According to r2SCAN+rVV10, C12H8CaN2O6 (space group P21/c) has an elastic tensor component C11 of 24.3 GPa, an elastic tensor component C12 of 18.4 GPa, an elastic tensor component C13 of 20.4 GPa, an elastic tensor component C22 of 65.3 GPa, an elastic tensor component C23 of 31.5 GPa and an elastic tensor component C33 of 40.3 GPa.
At the r²SCAN level, PaGeO₄Cl (space group C2/m) shows a conduction-band effective mass along b of 44 m_0 and a m_e* at 18° from c of 49 m_0.